PBE+D3(BJ) predicts that GaAlIn4As2Sb4 in #8 (remark: doubtful: it includes the strain energy of another functional's geometry) has a mixing energy relative to In2AlAsSb2 and In2GaAsSb2 in the Imm2 structure of 0.350 meV/atom.